At the HSE06 hybrid DFT level, the (100) surface of Mg3SSe2 (space group Immm) (3.8 Å film) shows a calculated direct band gap of 3.024 eV.

According to WC, a (010) film of Li2TlCl3 (about 8 Å thick (on the ordered crystal's own axes), with Cs for the outermost Tl) has a calculated direct band gap of 4.268 eV.

According to r2SCAN meta-GGA, the SnGe4C (010) surface (space group Cm) (3.8 Å film) has a calculated direct band gap of 1.031 eV.

At the HSE06+D3 level, a two-dimensional crystal of In2S3 (space group Cmc2_1) (2 layers) shows a calculated direct band gap of 2.733 eV. When bulk In2S3 (β, I41/amd) is measured, the smallest direct gap is 2.03 eV (300 K, optical).

According to sX-LDA, the (11-20) surface of InSbTe2 (space group R3m) (10.7 Å film) has a calculated direct band gap of 0.269 eV.

According to TM, a two-dimensional crystal of SnZnTe2 (space group P6_3mc) (1 layer) has a calculated direct band gap of 1.296 eV.

According to optB88-vdW, the Li5NBr2 (010) surface (space group Immm) (12.0 Å film) has a calculated direct band gap of 1.448 eV.

At the GGA-PBEsol level, the (110) surface of CdSbO2Cl (space group P21/m) (13.2 Å film) shows a calculated direct band gap of 2.640 eV.